Computed values

## sodium lanthanum sulfide [Cmmm, no. 65]
HSE06 results
calculated lowest direct bandgap: 2.66 eV
ρ_calc: 3.71 g cm⁻³
decomposition energy (negative if stable): 27 meV per atom